Computed values

[DFT (r2SCAN)] La3OS2 (P-3m1): width of the energy range where the principal components of Re ε differ in sign = 0.00 eV, average interband ε₂ between 800 and 2500 nm = 19
[DFT (r2SCAN)] rhombohedral BaIrPd2Ga4 (R-3m, no. 166): width of the energy range where the principal components of Re ε differ in sign = 0.00 eV, average interband ε₂ between 800 and 2500 nm = 21